Ir(111), with a quarter layer of O in fcc hollows (2×2), surface Ir atom (bonded to 9 Ir, and to N of the adsorbate; 1.1 Å below the adsorbate-free surface's top heavy atom) beside intact adsorbed HNEt2, coverage 0.98 per nm² by r²SCAN ΔSCF on r²SCAN+rVV10 geometries (remark: its lab check passed, but had no case like this) -> BE(Ir 4f7/2) relative to the Fermi edge with single-line experimental calibration 60.43 eV, Ir 4f7/2 chemical shift referenced to the substrate's own Ir 4f7/2 line -0.37 eV, Ir 4f7/2 XPS shift due to initial-state effects, measured from the substrate's own peak -0.48 eV, final-state (screening) contribution to the Ir 4f7/2 binding energy shift from the substrate line 0.11 eV